[HSE12] AlPt2Si2 (space group C2/m): calculated band gap = 0.00 eV
[HSE] Fr2KYBr6 (space group Fm-3m): mean electron effective mass = 0.34 electron masses
[PBEsol+U] Sr2MnO3 (space group Immm): net magnetic moment = 0.61 μB per atom
[HSE12s] HfNb3AuIn (space group P1): density of states within about 0.4 eV of the Fermi level = 0.631 states/eV per atom
[HSE06+D3(BJ)] Ti2GeAsTe2 (space group P-4m2): density of states within about 0.2 eV of the Fermi level = 0.286 states/eV per atom, shear modulus (Hill average) = 46.19 GPa, Young's modulus (Hill average) = 111.8 GPa, elastic constant C11 = 195.4 GPa, elastic constant C12 = 70.33 GPa, elastic constant C13 = 50.29 GPa
[r²SCAN] Cd3Hg2Se5 (space group I-4m2), -2% uniaxial deformation along [100]: energy relative to the unstrained cell = 1.548 meV/atom, uniaxial stress, positive in tension = -0.850 GPa
[GGA-PBEsol] Pt: mean linear thermal expansion coefficient at 300 K = 8.260 10⁻⁶/K, mean Grüneisen parameter at 300 K = 2.572 [measured: linear thermal expansion coefficient = 8.8 10⁻⁶/K (293 K), Grüneisen parameter = 2.54 (derived from expansion, compressibility and heat capacity)]
[GGA-PBEsol] Mo3GaC2 (space group P63/mmc): bulk modulus = 238 GPa
[PET-OMAD-S (machine-learned potential)] B2 MgLa: elastic constant C11 = 32.69 GPa, elastic constant C12 = 33.76 GPa, elastic constant C44 = 27.82 GPa
[DFT-LDA] InCu2Sb (space group Pmmm): density of states within about 0.2 eV of the Fermi level = 0.371 states/eV per atom, mean Fermi velocity = 10.39 10⁵ m/s
[HSE] ZnGa2STe2Se (space group P1), +1.6% equibiaxial strain in (100): calculated band gap = 1.73 eV
[HSE] SrYB2O6 (space group R-3): shear modulus (Hill average) = 34.28 GPa, Young's modulus (Hill average) = 91.06 GPa, elastic constant C11 = 163.7 GPa, elastic constant C12 = 69.90 GPa, elastic constant C13 = 65.95 GPa, elastic constant C33 = 95.66 GPa
[r²SCAN] BaRh2Zn (space group C2/m): calculated band gap = 0.00 eV
[HSE03] Zr6Al2GaC3 (space group C2/m): calculated band gap = 0.00 eV
[HSE] Ti3NbV2Bi2 (space group I4mm): formation energy = -0.06 eV per atom
[GGA-PBEsol] BaMgW2O8 (space group I-4m2): mean electron effective mass = 0.83 electron masses
[HSE] Ta4AuSiC2 (space group P-6m2): volume = 14.2 Å³ per atom
[r²SCAN] SrRu3Ga2 (space group P6/mmm) (remark: doubtful): volume = 17.8 Å³ per atom
[r²SCAN] ZnPd2Cu (space group Fm-3m), +0.8% equibiaxial strain in (110): density of states within about 0.2 eV of the Fermi level = 0.164 states/eV per atom, mean Fermi velocity = 10.08 10⁵ m/s, energy relative to the unstrained cell = 1.534 meV/atom, mean in-plane stress, positive in tension = 2.218 GPa
[GGA-PBEsol] Li3Tl2Br5 (space group C2/m): mean electronic relative permittivity = 4.160, long-wavelength refractive index (mean over directions) = 2.040
[SevenNet-l3i5+D3(BJ) (machine-learned potential)] YInO2S (space group P4mm): lowest optical phonon at the zone centre (negative if imaginary) = 103.4 cm⁻¹
[DD-r²SCANH] MgCd3Se4 (space group P-43m): calculated band gap = 2.52 eV
[vdW-DF-cx] CsKAgSb (space group P21/m), -2.4% biaxial strain in the (001) plane: volume = 36.0 Å³ per atom
[LDA (VWN)] VRuPtAu (space group Pmmm), +3% equibiaxial strain in (100): net magnetic moment = 0.10 μB per atom
[DFT-LDA] Ti2Sn3S10 (space group P-3m1): volume = 20.0 Å³ per atom
[PET-OMat-S (machine-learned potential)] rhombohedral BaBiO3 (space group R-3), -1.6% uniaxial deformation along [0001]: lowest optical phonon at the zone centre (negative if imaginary) = 25.74 cm⁻¹
[DFT-LDA] OsRuP4 (space group P2/m): formation energy = -0.66 eV per atom
[B1WC] Ag2HgGeTe4 (space group I-4), +1.5% equibiaxial strain in (001) (remark: doubtful: the gap is so narrow that the bands may be crossed or inverted): calculated smallest direct gap = 0.106 eV
[HSE] GeSi3 (space group P2/m), -1.5% (010) biaxial strain, out-of-plane dimension fixed: calculated smallest direct gap = 0.674 eV, energy relative to the unstrained cell = 7.048 meV/atom, mean in-plane stress, positive in tension = -3.744 GPa
[HSE12] CaMgC4 (space group Cmmm): calculated band gap = 3.67 eV
[evGW0@r²SCAN] Y2Ga2AlN5 (space group R-3m): calculated smallest direct gap = 2.330 eV
[PET-OMAD-S (machine-learned potential)] Na2LiWO3F3 (space group R3): elastic constant C44 = 23.57 GPa, highest zone-centre vibration of the computed cell = 915.1 cm⁻¹, Poisson's ratio (Hill average) = 0.288, longitudinal speed of sound in a polycrystal = 4.219 km/s, transverse speed of sound in a polycrystal = 2.301 km/s, elastic Debye temperature = 328.7 K